Computed values

compound  symmetry  theory  remark  formation energy referenced to the C2/m phases of MgGeO$_{3}$ and MgHfO$_{3}$ [meV atom⁻¹]
Mg2HfGeO6  Cm  r2SCAN+rVV10  doubtful: it includes the strain energy of another functional's geometry  42.41